Simulation summary

compound, space group, case, experiment, method, remark, result
InGaSSe, R3m, -, -, PBE+D3, -, theoretical minimum direct energy gap 0.758 eV
(100)-oriented PbCaH4 surface, Pmn2_1, 7.2 Å film, -, GGA-PBE, -, conduction band minimum below the vacuum level 3.10 eV
Al3GaO6, Cm, -, -, PBE+D3(BJ), doubtful: it includes the strain energy of another functional's geometry, excess enthalpy over a mechanical mixture of C2/m Ga2O3 and C2/m Al2O3 16.73 meV/atom
C54-TiSi2, -, "B_i^0, 36-atom cell, Si-rich", -, GGA-PBEsol, -, E_f 0.71 eV
Pt3PdSi2, C222, "V_Pt^0 (site 3 of 3), 24-atom cell", -, GGA-PBE, -, DOS within ~0.4 eV of E_F 0.346 states/eV per atom
Sb2OS2, C2/m, "two-dimensional (2D) nanosheet, 2 layers", -, HSE06@PBE, -, theoretical band-gap energy 2.38 eV
SiGe, P2_1, "Sb_Si (site 7 of 8), 1 in 16", -, r²SCAN, doubtful, substitution energy E_sub 0.99 eV
AlGaP2, Cm, -, -, GGA-PBEsol, -, atomic volume 20.3 Å3/atom
Nb2C, P-3m1, under -1% of biaxial strain in the (0001) plane, "unstrained Nb2C (Mo2C type, P-3m1): a = 3.122, c = 4.964 Å", GGA-PBEsol, -, lattice constant a 3.079 angstrom; c 4.977 angstrom
MoGeSi, I4mm, "V_Mo^0, 27-atom cell", -, vdW-DF-C09, -, DOS within ~0.4 eV of E_F 0.177 states/eV per atom
SnGe2N4, P2_1/m, -, -, GGA-PBEsol, doubtful, harmonic mean of the directional hole effective masses 4.952 m0
SrGe2, -, "(11-20) surface slab, about 8 Å thick, with Ca for the outermost Sr", -, GGA-PBE, -, average nearest-neighbor distance 2.781 angstrom; vertical height h between the lowest and highest atoms 6.736 angstrom; distance from a substituent to the closest unsubstituted atom of the slab 3.247 angstrom
ScNbN2Br2, -, two-dimensional (2D) nanosheet, -, r²SCAN, doubtful, conduction band minimum below the vacuum level 6.12 eV
(11-20)-oriented alpha-GeTe surface, -, 16.9 Å film, "GeTe (R3m): electron affinity = 4.2 eV (2e+20 carriers per cm³, from Al-Al2O3-GeTe junction, tunnelling)", DFT-LDA, -, conduction band minimum below the vacuum level 4.24 eV
NaCl, -, "(110) surface slab, about 8 Å thick, with Li for the outermost Na", -, GGA-PBE, -, average nearest-neighbor distance 2.529 angstrom; vertical height h between the lowest and highest atoms 5.783 angstrom; distance from a substituent to the closest unsubstituted atom of the slab 2.421 angstrom
Sn3PbO4, I4mm, -, -, HSE06@PBE, -, theoretical band-gap energy 0.71 eV
(11-20)-oriented CdHgTe2 surface, P3m1, 9.2 Å film, -, PBE+D3(BJ), doubtful: it includes the strain energy of another functional's geometry, surface energy per unit area 0.36 J/m2
Co2PdPt3Ni2, Amm2, -, -, GGA-PBEsol, -, enthalpy of formation -0.05 eV/atom
GaP, -, "(110) surface slab, about 8 Å thick", -, DFT-LDA, -, conduction band minimum below the vacuum level 4.45 eV
SnSi5N8, Pm, "O_N (site 4 of 8), 12.5% O", -, GGA-PBEsol, -, theoretical widest band gap in the vicinity of the Fermi level 0.979 eV; theoretical energy of the lowest unoccupied state relative to the highest occupied state 0.000 eV
(010)-oriented SnSi5 surface, Imm2, "17.8 Å film, hydrogen-capped", -, GGA-PBEsol, -, surface energy referenced to the bulk and molecular H2 0.187 J/m2
ScRuB, P31m, "V_Sc^0, 27-atom cell, from the pure elements", -, GGA-PBEsol, -, E_f 4.99 eV
MnPdTe2, P-3m1, "(11-20) surface, 8.3 Å film", -, MACE-MPA-0 (machine-learned potential), -, surface energy per unit area 0.29 J/m2
Zr3InN4, Pm-3m, -, -, PET-MAD-S 1.6 (machine-learned potential), -, atomic volume 12.3 Å3/atom
(001)-oriented alpha-MoSi2 surface, -, 7.8 Å film, -, GGA-PBE, -, DOS within ~0.2 eV of E_F 0.467 states/eV per atom
Mg2SnZnO4, P4/mmm, -, -, RPBE, doubtful: the cell and its end members may not have kept one structure, excess enthalpy over a mechanical mixture of Pm-3m Mg3ZnO4 and Pm-3m Sn3ZnO4 180.9 meV/atom
(100)-oriented CaCdF4 surface, Pmmn, 5.8 Å film, -, GGA-PBE, -, conduction band minimum below the vacuum level 3.17 eV
Si4C3Ge, Cm, "(010) surface, 4.8 Å film", -, GGA-PBEsol, -, DOS within ~0.2 eV of E_F 0.316 states/eV per atom
Sn4Si3GeO16, Imm2, "V_Sn^0 (site 3 of 4), 24-atom cell", -, GGA-PBE, -, mean radial shift ⟨Δr⟩ of the defect's first neighbours (negative if inward) 0.067 angstrom; maximum host-atom displacement 0.132 angstrom
TiSnSe4O12, P-1, -, -, GGA-PBEsol, -, atomic volume 14.4 Å3/atom
Ba2ZrTiO6, P4mm, "Cl_O (next to 2 Zr), 1 in 24", -, PW91, doubtful: it includes the strain energy of another functional's geometry, substitution energy E_sub 4.46 eV
Zn3SeTe2, I-4m2, "V_Se^0, 30-atom cell", -, GGA-PBEsol, -, mean radial shift ⟨Δr⟩ of the defect's first neighbours (negative if inward) 0.027 angstrom; maximum host-atom displacement 0.771 angstrom